formula & space group & case & theory & remark & calculated E$_g$^dir [eV] & experimental value \\
\hline
rhombohedral Al1 B1 Ga2 P4 & R3m & -2.25% (11-20) biaxial strain, out-of-plane dimension fixed & HSE06 & - & 1.627 & - \\
zinc-blende InSb & F-43m & +3.6% uniaxial strain along [110] & LDA & doubtful: the gap is so narrow that the bands may be crossed or inverted & 0.054 & unstrained InSb (cubic, F-43m): band gap 0.18 eV (300 K) \\
trigonal ordered Si$_{0.5}$Ge$_{0.375}$Sn$_{0.125}$ & P3m1 & - & HSE06 & - & 0.437 & - \\
trigonal ordered WS$_{0.75}$Se$_{1.25}$ & P3m1 & - & HSE06+D3(BJ) & - & 1.326 & - \\